First-principles data

At the r²SCAN level, CaZnSe2 (#166) shows an E_f of -1.36 eV atom⁻¹. At the r²SCAN level, LiLa2AgO2Se2 (#115) shows an E_f of -2.46 eV atom⁻¹. At the GGA-PBEsol level, AlInGa4P2As4 (#21) shows an E_f of -0.33 eV atom⁻¹. According to r2SCAN+SOC, Ba2CuSi (#160) has an E_f of -0.32 eV atom⁻¹. At the r²SCAN level, RbTl2CO3F (#11) shows an E_f of -1.65 eV atom⁻¹. At the AM05 level, Au2AsPO8 (C2) (remark: doubtful: it relaxed to a cell whose proportions differ from the given one's by over 8%) shows an E_f of -0.85 eV atom⁻¹. At the GGA-PBEsol level, Cd2Pb2S3Te (R3m) shows an E_f of -0.37 eV atom⁻¹. At the GGA-PBEsol level, Sr2CaSnSe4 (P2/m) shows an E_f of -1.63 eV atom⁻¹. According to r2SCAN+rVV10, InAl4N2P3 (#160) has an E_f of -0.63 eV atom⁻¹. According to r²SCAN, MoTaV2Ge2 (P4mm) has an E_f of -0.29 eV atom⁻¹. At the HSE level, TiN (#187) (remark: doubtful: it includes the strain energy of another functional's geometry) shows an E_f of -1.57 eV atom⁻¹. As measured, TiN (cubic, Fm-3m) has a formation enthalpy of -1.743 eV/atom (298 K). According to r²SCAN, BaSiF6 (#148) has an E_f of -3.80 eV atom⁻¹. Measurements on BaSiF6 (R-3m) find a formation enthalpy of -3.749 eV/atom (298 K). According to GGA-PBEsol, K4ZnBi2 (#166) has an E_f of -0.34 eV atom⁻¹. At the r2SCAN+D3(BJ)-ATM level, NbV3O10 (#6) shows an E_f of -2.53 eV atom⁻¹. According to RPA@r2SCAN, Ta2Pd (I4/mmm) has an E_f of -0.23 eV atom⁻¹. According to GGA-PBEsol, Sr2PBr (#141) has an E_f of -1.62 eV atom⁻¹. According to PET-MAD-S 1.6 (machine-learned potential), BaGeTe2 (#166) has an E_f of -0.98 eV atom⁻¹. According to PBEsol+SOC, Cd2SiTe4 (#121) (remark: doubtful: it includes the strain energy of another functional's geometry) has an E_f of -0.19 eV atom⁻¹. According to TM, Ni6SiSb (#123) has an E_f of -0.38 eV atom⁻¹. At the SevenNet-l3i5 (machine-learned potential) level, TiCu2Si (#123) shows an E_f of -0.26 eV atom⁻¹. According to MS-B86bl, Zr3Pt2 (#164) has an E_f of -0.74 eV atom⁻¹. At the GGA-PBEsol level, Sr2SH2 (I4/mmm) shows an E_f of -1.16 eV atom⁻¹. According to r2SCAN+rVV10, BaZnOSe (P3m1) has an E_f of -1.98 eV atom⁻¹. According to r²SCAN, V7Cr (#115) has an E_f of 0.08 eV atom⁻¹.